Computed values

According to optB88-vdW//r2SCAN+rVV10, the reaction [C2H5O]* + Hf(NEtMe)4 → NEtMe* + [C2H5O]Hf(NEtMe)3 (Hf(NEtMe)4 = tetrakis(ethylmethylamido)hafnium) at a full inhibitor layer of ethanol (bound by EtOH + OH* → C2H5O* + H2O; 5.9 per nm²) on a-HfO2 slab with 6.7 surface OH per nm² (1.19 nm² periodic slab model) (remark: not checked against measurements; crowded by its periodic images; from a constrained structure, not a true saddle; one patch of a glass that a learned potential made) has an activation barrier (from the adsorbed state) of 2.98 eV.
At the ωB97M-V//r2SCAN+rVV10 level, the reaction O-H* + Hf(MeCp)2Me(OMe) → O-Hf(MeCp)2(OMe)* + CH4 (Hf(MeCp)2Me(OMe) = methoxo(methyl)bis(methylcyclopentadienyl)hafnium) on Si(100)-(2×1), with one OH and one H on each dimer, and every OH on the same side of the row (1.18 nm² cell) (remark: r2SCAN+rVV10 missed its lab check on barriers) shows an activation barrier (from the adsorbed state) of 0.62 eV and a transition-state energy (relative to the separated reactants) of -0.51 eV.
According to RPBE//r2SCAN+rVV10, the reaction Ru(CO)3(dmbd·H)* + H2 → Ru(CO)2(dmbd·H)(H2)* + CO on TiN(111), with a full layer of O in the places of the next N, and H on one O in three, carrying the product of O-H* + Ru(dmbd)(CO)3 → O-Ru(CO)3(dmbd·H)* (0.93 nm² periodic slab model) (remark: not checked against measurements; includes a rearrangement of the surface) has an activation barrier (from the adsorbed state) of 0.61 eV.
According to rev-vdW-DF2//r2SCAN+rVV10, the reaction Rh(acac)3 → Rh(acac)2* + acac* (Rh(acac)3 = tris(acetylacetonato)rhodium) on clean Ru(0001) surface (1.57 nm² periodic slab model) (remark: r2SCAN+rVV10 missed its lab check on barriers; crowded by its periodic images; from a constrained structure, not a true saddle; the adsorbed molecule has a nearly broken bond) has an activation barrier (from the adsorbed state) of 0.89 eV.
At the rev-vdW-DF2//r2SCAN+rVV10 level, the reaction Ta(NtBu)(NMe2)3 → C10H26N4Ta* + H* (by C-H scission; Ta(NtBu)(NMe2)3 = (tert-butylimido)tris(dimethylamido)tantalum) at a full inhibitor layer of butanethiol (bound by BuSH → C4H9S* + ½ H2; 5.9 per nm²), less one molecule per cell, on clean Mo(110) surface (1.54 nm² periodic slab model) (remark: not checked against measurements; from a constrained structure, not a true saddle; its electronic state is in doubt) shows an activation barrier (from the adsorbed state) of 3.81 eV.
At the r2SCAN+rVV10 level, the reaction C4H12NSi* + H2 → C4H13NSi + H* at a full inhibitor layer of bis(dimethylamino)dimethylsilane (bound by SiMe2(NMe2)2 + H* → SiC4H12N* + C2H7N; 2.8 per nm²) on wurtzite CoO(0001) with 5.7 bridging OH per nm² (a model of native cobalt oxide) (1.40 nm² periodic slab model) (remark: this method missed its lab check on layers' densities and losses; a higher saddle may lie on the way) shows an activation barrier (from the adsorbed state) of 2.32 eV and a transition-state energy (relative to the separated reactants) of 2.27 eV.
According to optB88-vdW//r2SCAN+rVV10, the reaction Mo(cht)(CO)2* + H2 → Mo(cht)(CO)2(H2) (which leaves the surface) on Cu2O(100) with 5.6 bridging OH per nm² (a model of copper's native oxide), carrying the product of Mo(cht)(CO)3 → Mo(cht)(CO)2* + CO (1.43 nm² periodic slab model) (remark: not checked against measurements; the reference surface relaxed to a lower form) has an activation barrier (from the adsorbed state) of 0.86 eV, a transition-state energy (relative to the separated reactants) of 0.74 eV, a reaction energy (from the separated reactants to the adsorbed products) of 0.29 eV, a reaction energy (from the separated reactants to the separated products) of 1.12 eV and a desorption energy of the gaseous product of 0.82 eV.
According to rev-vdW-DF2//r2SCAN+rVV10, the reaction 2 PC8H18O3* → PC8H18O2* + PC8H17O3* + HO* at a full inhibitor layer of octylphosphonic acid (bound by OctPO3H2 → PC8H18O3* + ½ H2; 5.4 per nm²) on clean Cu(111) surface (1.48 nm² periodic slab model) (remark: r2SCAN+rVV10 missed its lab check on layers' densities and losses; a lower path may exist; other bonds change too) has an activation barrier of 2.60 eV.
According to rev-vdW-DF2//r2SCAN+rVV10, the reaction N-H* + MoOCl4 → N-MoCl4(OH)* on α-cristobalite SiO2(101) with 4.9 NH2 per nm² (1.63 nm² cell) (remark: r2SCAN+rVV10 missed its lab check on barriers; other bonds change too; the saddle may be that of another motion; the slab has a lower form; the surface is metastable, as it has a lower form) has an activation barrier (from the adsorbed state) of 1.40 eV and a transition-state energy (relative to the separated reactants) of 0.31 eV.
According to HSE06-D3(BJ)//r2SCAN+rVV10, the reaction N-H* + Ru(EtCp)2 → N-Ru(EtCp)* + EtCpH (Ru(EtCp)2 = bis(ethylcyclopentadienyl)ruthenium) on a-Si3N4 (F: 4.3 nm⁻², NH: 4.3 nm⁻²) (1.16 nm² periodic slab model) (remark: r2SCAN+rVV10 missed its lab check on barriers; crowded by its periodic images; its edge-sharing tetrahedra may be unusually reactive; one patch of a glass that a learned potential made; the slab has a lower form) has an activation barrier (from the adsorbed state) of 2.71 eV.
According to rev-vdW-DF2//r2SCAN+rVV10, the reaction Ru(acac)3 → C15H20O6Ru* + H* (by C-H scission, on the surface's metal atoms; Ru(acac)3 = tris(acetylacetonato)ruthenium) on bare cubic TaN(100), distorted (1.54 nm² cell) (remark: r2SCAN+rVV10 missed its lab check on barriers; crowded by its periodic images; its electronic state is in doubt; the adsorbed molecule has a nearly broken bond; the ideal slab's distortion is peculiar to this cell) has an activation barrier (from the adsorbed state) of 0.76 eV.
According to r2SCAN+rVV10, the reaction O-H* + Hf(MeCp)2Me(OMe) → O-Hf(MeCp)2Me* + MeOH (Hf(MeCp)2Me(OMe) = methoxo(methyl)bis(methylcyclopentadienyl)hafnium) on OH/4H-SiC(0001) (one OH on every first-layer Si) (0.98 nm² periodic slab model) (remark: this method missed its lab check on barriers; on the hexagonally stacked one of this polytype's two terraces) has an activation barrier (from the adsorbed state) of 1.61 eV and a transition-state energy (relative to the separated reactants) of 0.79 eV.